DFT-HSE06 run on alpha-gallium(III) nitride, vacancy–Al defect pair (V(Ga)–Al(Ga)), charge -2, spin 1/2, about C1 symmetry, nucleus: Ga with 4 N at 1.92 to 1.96 Å, 1.92 Å from the atom with the most spin (remark: the isotropic part lacks core polarization) finished: ⁶⁹Ga A-tensor eigenvalue of least magnitude = -101 MHz, ⁶⁹Ga A-tensor eigenvalue of intermediate magnitude = -104 MHz, largest-magnitude principal value of the ⁶⁹Ga hyperfine tensor = -104 MHz